Simulation summary

Within DFT (PBE), V3Mn3Ga5 (P63/mmc) is found to have an average volume per atom of 14 Å³ per atom.

Within MACE-MPA-0 (machine-learned potential), YCu2GaO4 (#164) is found to have an average volume per atom of 14 Å³ per atom.

Si4GeCSn2 (#8) ((001) in-plane biaxial strain of +0.75%) was studied in r2SCAN meta-GGA, where its average volume per atom equals 21 Å³ per atom.

ordered Cd0.5Zn0.5O (#166) was studied in MACE-MPA-0 (machine-learned potential), where its average volume per atom equals 12 Å³ per atom.